With r2SCAN, we obtain for LaPrCl₆ (space group P6̄) (+2.4% biaxial strain in the (0001) plane, other dimensions held) a magnetization M of 0.25 μB per atom.

With PET-OMat-S (machine-learned potential), we obtain for Ta₂Ga₃ (space group P4/m) a V/N of 16.5 Å³/atom.

With MACE-MPA-0 (machine-learned potential), we obtain for wurtzite indium antimonide (+0.5% biaxial strain in the (11-20) plane) a strain energy per atom of 0.384 meV/atom and a mean in-plane normal stress in the tension-positive convention of 0.342 GPa.

With PBE, we obtain for Lu2Fe2In (space group P4/mbm) a theoretical E_g sampled on the k-grid (possibly larger than the full-zone gap, set to 0 when less than 0.1 eV) of 0.00 eV.

With PBE+D3(BJ), we obtain for PbZrN2 (space group P3m1) (remark: doubtful) a static relative permittivity of 12.9.

With GFN1-xTB (tight binding), we obtain for α-Si3N4 (space group P31c) (+1.2% biaxial strain in the (0001) plane) a strain energy per atom of 3.559 meV/atom and a mean in-plane normal stress in the tension-positive convention of 4.134 GPa.

Calculations on Hf₂SnGeO₈ (space group Cmmm) with SCAN yield a directional harmonic mean hole mass ⟨1/m_h*⟩⁻¹ of 1.748 m_0.

With SevenNet-l3i5+D3(BJ) (machine-learned potential), we obtain for Ge₃As₄ (space group I4̄3d) (-1.6% biaxial strain in the (001) plane) a V/N of 21.7 Å³/atom.